First-principles data

Q: What does r2SCAN+U give for AlV3O6F2 (Pmma)?
A: The ΔHf is -2.83 eV/atom.

Task: estimate the r2SCANh result for tetragonal Ba1 Cu2 O4 (I4_1/a, tetragonal).
Answer: calculated lowest direct bandgap 1.95 eV, density 5.93 g/cc and formation energy ΔEcp relative to the most competing phases 59 meV per atom